The reaction Al* + 3 F* + 2 H(Me2amd)(g) → Al vacancy + AlF(Me2amd)2(g) + 2 HF(g) (Me2amd = N,N'-dimethylacetamidinate) at a top Al atom (originally bonded to 3 F and 3 O) on fluorinated α-Al2O3(0001), with 10.2 F per nm² (in a rebuilt form of the surface, 1.37 nm² cell) was studied in RPBE//r²SCAN+rVV10 (remark: r2SCAN+rVV10 missed its lab check on which materials etch; the starting site has a lower form; the surface has many rebuilt forms, and lower ones may exist), where its overall reaction energy per atom removed equals 3.38 eV.
calcium- and vanadium-codoped wurtzite AlN, with 8.33% and 4.17% of cation sites occupied, respectively (fully relaxed, one Al₄₂Ca₄V₂N₄₈ SQS, lowest unconstrained polarization switching pathway found for 48 f.u.) was studied in r²SCAN+rVV10, where its volume per cation site (at the transition state) equals 22.18 Å³, its c/a ratio (at the transition state) equals 1.609 and its calculated band gap (at the transition state) equals 1.22 eV.
Within transition-state theory on rev-vdW-DF2//r²SCAN+rVV10, the reaction MoCl5 → MoCl4* + Cl* at a full inhibitor layer of butanethiol (bound by BuSH → C4H9S* + ½ H2; 5.6 per nm²), less one molecule per cell, on pristine TiN(100) (surface cell area 1.78 nm², p = 10 Pa) (remark: not checked against measurements; from a constrained structure, not a true saddle; other bonds change too; the adsorbed precursor is ionized, so this holds only at about one per cell; the inhibitors move aside, over an unknown barrier; the reference layer relaxed to a lower form; the top may be a constrained point on the way into the layer; with estimated vibrations) is found to have a log10 of the net rate per site in s⁻¹, ignoring competing reactions (250 °C) of -7.4, a log10 of the net rate per site in s⁻¹, ignoring competing reactions (400 °C) of -6.0 and a log10 of the net rate per site in s⁻¹, ignoring competing reactions (550 °C) of -5.0.
Within r²SCAN-D4/SMD//B3LYP-D4, the aqueous cleavage of the Y-O bond of Y(OH)2(H2O)-OSi(OH)3 (a cluster model of a silicate of Y) by water (extra explicit H2O: 3, medium: pure water, reaction: hydrolysis) (remark: this method missed its lab check; includes the metal's uptake of water; the metal may hold too few waters; forms with a further bridge, which can be much lower, were left out) is found to have a Gibbs energy of the reactant complex relative to the separated reactants (25 °C) of -47.0 kJ/mol, a Gibbs energy of the transition state relative to the separated reactants (Y-O breaks, 25 °C) of -7.1 kJ/mol and a Gibbs energy of the product complex relative to the separated reactants (25 °C) of -32.5 kJ/mol.
the reaction Ru(hfac)2* → Ru(hfac)* + hfac* on Ru(0001) (hfac: hexafluoroacetylacetonate) was studied in optB88-vdW//rev-vdW-DF2 (remark: this method puts whole depositions too far uphill), where its reaction energy (each species adsorbed separately) equals 0.44 eV.
The reaction C5H7O2* + H2O → Hacac + OH* at a full inhibitor layer of acetylacetone (enol) (bound by Hacac + OH* → C5H7O2* + H2O; 3.3 per nm²) on amorphous HfO₂ with 6.7 OH/nm² (supercell area of 1.19 nm²) was studied in r²SCAN+rVV10 (remark: one patch of a glass that a learned potential made), where its length of the new H-O bond in the product equals 0.96 Å and its length of the new O-Hf bond in the product equals 2.28 Å.
Within HSE06 on r²SCAN+rVV10 geometries, the polar Pca2₁ phase of HfO₂ with 6.25 cat.% Ce ((111) film, 0% epitaxial strain, one Hf₃₀Ce₂O₆₄ SQS supercell) (remark: not checked against measurements) is found to have a calculated band gap (counting any defect levels) of 4.01 eV.
Ta at the Σ3 STGB (boundary plane (111), tilt axis [11̄0]) in bcc Mo (Mo-site substitution, solute areal density 2.91 nm⁻²) was studied in r²SCAN + Landauer transport (remark: this method missed its lab check on pure metals' clean boundaries; the solute hardly binds there; the solute's site lies off the boundary plane; may not be converged), where its specific resistance added to the clean boundary's equals 0.019 fΩ m², its specific resistance equals 0.805 fΩ m², its mean electron reflection probability equals 49.4 % and its Landauer conductance per area equals 0.6128 ×10¹⁵ S/m².
Within transition-state theory on r²SCAN+rVV10, the reaction O-WF5* + NH3 → O-WF4(NH2)* + HF (co-reactant's ligand exchange; following O-H* + WF6 → O-WF5* + HF; the grafted W is bonded to one O of the surface) on α-cristobalite SiO2(101) with 4.9 single silanols per nm² (1.63 nm² cell) (remark: this method missed its lab check on barriers; a higher saddle may lie on the way; a lower path may exist; the products lie above the transition state) is found to have a log10 of the rate constant of crossing the barrier in s⁻¹ (from the adsorbed state, 300 °C) of 3.0 and a log10 of the rate constant of crossing the barrier in s⁻¹ (from the adsorbed state, 400 °C) of 4.4.
Within r²SCAN, an In atom (bonded to 5 O at 2.08 to 2.23 Å) (the lower in coupling of 2 such) in amorphous indium gallium zinc oxide with an atomic ratio of In:Ga:Zn = 3:1:2 (pristine structure from quench run 1) (remark: such values missed their lab check, which had only other elements; a learned potential made the glass) is found to have a quadrupole coupling C_Q of ¹¹⁵In of -130 MHz and a field-gradient asymmetry η of 0.65.
zinc blende GaN with Ca on 12.5% of the cation sites and Hf on 12.5% of the cation sites (stress-free, one quasi-random Ga36Ca6Hf6N48 cell) was studied in r²SCAN+rVV10, where its effective coordination number of Ga equals 3.9, its mean bond length of Ga equals 1.962 Å, its effective coordination number of Hf equals 4.0, its mean bond length of Hf equals 2.039 Å, its effective coordination number of Ca equals 4.0 and its mean bond length of Ca equals 2.264 Å.
Within PBEsol + non-self-consistent spin-orbit coupling on rescaled r²SCAN geometries, a freestanding 1.18-nm-thick (001)-oriented thin film of NbAs (I4₁md) (non-symmetric slab, 8 layers of atoms, niobium-terminated upper face decorated with ordered nitrogen adatoms at an areal density of 8.3 nm⁻²) is found to have a density of states at the Fermi level (per atom of the conductor) of 0.514 states/(eV atom).
Within r²SCAN+rVV10, the reaction Si-H* + Ti(NMe2)4 → Si-Ti(NMe2)3* + HNMe2 (ligand exchange on a hydrogen-ended surface) on 2×1-reconstructed Si(100) with each dimer atom terminated by one H (surface supercell of 1.18 nm²) is found to have a H-N distance at the transition state (a bond that the reaction forms) of 1.30 Å, a Ti-Si distance at the transition state (a bond that the reaction forms) of 4.41 Å, a Si-H distance at the transition state (a bond that the reaction breaks) of 1.85 Å, a Ti-N distance at the transition state (a bond that the reaction breaks) of 2.04 Å and a lower bound on the transition state's imaginary frequency of 864 cm-1.
Within a mean-field microkinetic model on rev-vdW-DF2 (worse than guessing on published processes), thermal ALD of Ir on Ir(111) from IrCl(CO)3, then (CH3)3CNH2 (doses: 10 Pa for 2 s then 100 Pa for 10 s, with 5 s purges) (remark: this model missed its lab check; the model has no sink for the precursor's carbon, so any that stays limits growth; by-products leave only because the model's crowding weakens their binding; unlimited, CVD-like growth from an endless supply of gas; growth may be false, as it's under a layer whose volatility is assumed) is found to have a net Ir growth per cycle (200 °C) of 0.25 atoms/nm².
gaseous Mo(NtBu)(NMe2)2 (name: (tert-butylimido)bis(dimethylamido)molybdenum) was studied in r²SCAN-D4//ωB97X-D3(BJ) (remark: not checked against measurements), where its anion vertical detachment energy equals 0.56 eV.
Within r²SCAN, an O atom (bonded to 2 Ga and 1 Zn; 2.79 Å from the defect) at an O vacancy holding one H (charge -1; as H on metal; the missing O was bonded to 1 In, 1 Ga and 1 Zn; nearest metals Zn at 1.6 Å, Ga at 2.0 Å, In at 2.5 Å, Ga at 3.2 Å and Zn at 3.7 Å) in amorphous InGaZnO4 of low density (4.75 g/cm³) (remark: not checked against measurements; a learned potential made the glass; metals trap two of the electrons, and in HSE06 such forms are almost never as stable as charge +1; without the cell's charged background, about 0.2 eV higher per unit of positive charge; with the core hole its sign may differ) is found to have an initial-state O 1s binding-energy shift (relative to its element's mean in the defect-free film) of 0.06 eV and an initial-state O 1s binding-energy shift (relative to the same atom without the defect) of -0.21 eV.
AlCl2 adsorbed on Co(0001) was studied in RPBE//rev-vdW-DF2 (remark: the same calculation in rev-vdW-DF2 missed its lab check; some starts fell apart, so it may be short-lived), where its formation energy (against Al(s), HCl(g) and H2(g)) equals -2.70 eV.
Within PBEsol, a single Mo adatom on Cu(100) with In in a quarter of its top layer (remark: the same calculation in r2SCAN+rVV10 missed its lab check on metal adatoms; the adatom is metastable, as it's lower once it enters or rearranges the surface; the adatom is partly embedded, or the surface buckles under it; functionals disagree on its spin; the added element's arrangement is assumed) is found to have an adsorption energy from the free atom (negative if bound) of -3.034 eV.
interstitial O at the metastable form of the coincidence interface of C54 TiSi2(001) with N-terminated TiN(111) (1.38 nm² per solute atom, 7:19 coincidence of surface unit cells, 4.2° in-plane rotation, strain in TiN of -3.1% and -3.6%, a-axis shortest and c-axis longest) was studied in r²SCAN (remark: not checked against measurements; an idealized interface, with no sites tried inside the TiN; the clean interface may be only metastable; the fracture surfaces are metastable; the host has moments that may be an artifact; the conductor would break within itself first), where its free-surface segregation energy from an interstitial site in bulk TiSi2 (negative if bound) (solute on the TiSi2 fracture surface) equals -5.04 eV.
the reaction HCHO* → CH2* + O* on Mo/N-terminated β-Mo2N(001) was studied in optB88-vdW//rev-vdW-DF2 (remark: not checked against measurements), where its reaction energy (each species adsorbed separately) equals -0.47 eV.
the gas-phase reaction SiMe3(NMe2) + HF → SiMe2F(NMe2) + CH4 was studied in r²SCAN-D4//PBE0-D3(BJ) (remark: not checked against measurements; the barrier from the reactants' complex may be much higher), where its activation enthalpy at 298 K (one step, from separated reactants) equals 105.8 kJ/mol.
Within r²SCAN+rVV10//rev-vdW-DF2, the reaction SiClF* → SiCl* + F* on Ni-terminated δ-Ni2Si(100) (axes b < a < c) (remark: the same calculation in rev-vdW-DF2 missed its lab check) is found to have an activation barrier from the adsorbed reactant of 1.18 eV.
Within LDA, Ca-substituted polar orthorhombic HfO₂ with Ca on 3.12% of cation sites and 1.56% of the O sites vacant to compensate it ((001) epitaxial film, biaxial strain of +1%, alloy modelled by one Hf₃₁CaO₆₃ SQS, spatially uniform switching by oxygen transit through the metal planes, via Pbcm) (remark: the same calculation in r2SCAN+rVV10 missed its lab check; real films switch at far lower fields) is found to have an intrinsic coercive field from the path's steepest slope (forward) of 18.6 MV/cm and an intrinsic coercive field from the path's steepest slope (backward) of 18.6 MV/cm.
Within r²SCAN+rVV10, anatase TiO2 with 4 Te for Ti in 8 formula units (one quasi-random cell, stress-free, space group P1) (remark: not checked against measurements; the anatase cell is partly reconstructed; functionals give different forms of the anatase cell) is found to have a shortest lattice constant of 3.632 Å, a middle lattice constant of 3.938 Å, a longest lattice constant of 11.572 Å, a volume per formula unit of 40.89 Å³ and a largest displacement from an ideal site of 1.63 Å.
the gas-phase reaction Zr(NMe2)3(OSiH3) → Zr(NMe2)3 + OSiH3 was studied in a collision-limit estimate on r²SCAN-D4//PBE0-D3(BJ) (remark: not checked against measurements), where its log10 of an upper bound on the high-pressure rate constant in s⁻¹ (200 °C) equals -41.3, its log10 of an upper bound on the high-pressure rate constant in s⁻¹ (300 °C) equals -30.8 and its log10 of an upper bound on the high-pressure rate constant in s⁻¹ (400 °C) equals -23.4.
Within ωB97M-V/SMD//B3LYP-D4 with 12 explicit outer waters, the aqueous equilibrium [ZrF(OH)(H2O)6]²⁺ + HF ⇌ [ZrF2(H2O)6]²⁺ + H2O (remark: not checked against measurements, and ωB97M-V/SMD's mean absolute error on binding constants is 1.8 log units) is found to have a log10 of the equilibrium constant at 25 °C of 8.6 and a standard Gibbs energy of reaction at 25 °C of -49.0 kJ/mol.
wurtzite-type ZnO with magnesium substituted on 50% of the cation sites (biaxially strained (-2%) (0001) film, single Zn₂₄Mg₂₄O₄₈ SQS, coherent polarization reversal through the layered hexagonal phase) was studied in PBEsol (remark: not checked against measurements), where its switching barrier equals 291.3 meV per formula unit and its energy of the reversed state relative to the start, with the dopants left in place equals -0.1 meV per formula unit.
the gas-phase formation of OH⁺ from Be(OH)⁺ by elimination of atomic Be was studied in ωB97M-V//ωB97X-D3(BJ) (remark: not checked against measurements), where its dissociation energy at 0 K equals 9.36 eV.
Within PBE0-D3(BJ)//ωB97X-D3(BJ), gaseous RuO2Br2 (name: dibromodioxoruthenium) is found to have an electronic energy of the triplet relative to the singlet of 0.28 eV.
gas-phase cleavage of CoF₂(NH₂)⁺ into CoF₂ and NH₂ with charge retention on NH₂ was studied in ωB97M-V//ωB97X-D3(BJ) (remark: not checked against measurements; a ground state's spin is unsure), where its dissociation energy at 0 K equals 2.51 eV.
Within r²SCAN, an O atom (bonded to 3 Ga; 2.97 Å from the defect) at an O vacancy holding two H (charge 0; as two H on metals; the missing O was bonded to 1 In, 2 Ga and 1 Zn; nearest metals Ga at 1.8 Å, Ga at 2.1 Å, In at 2.1 Å, Zn at 2.6 Å and Zn at 3.6 Å) in amorphous In-Ga-Zn oxide (In:Ga:Zn = 1:2:1) (remark: not checked against measurements; a learned potential made the glass; with the core hole its sign may differ) is found to have an initial-state O 1s binding-energy shift (relative to its element's mean in the defect-free film) of -0.04 eV and an initial-state O 1s binding-energy shift (relative to the same atom without the defect) of 0.10 eV.
*AlH₃Cl → *AlH₂Cl + *H on RuAl(100) (Al-terminated) was studied in harmonic transition-state theory on optB88-vdW//rev-vdW-DF2 (remark: the same calculation in rev-vdW-DF2 missed its lab check on barriers), where its log10 of the forward rate constant in s⁻¹ (200 °C) equals 4.1, its log10 of the forward rate constant in s⁻¹ (300 °C) equals 5.8, its log10 of the forward rate constant in s⁻¹ (400 °C) equals 7.0 and its log10 of the backward rate constant in s⁻¹ (300 °C, per site at unit coverages) equals 9.2.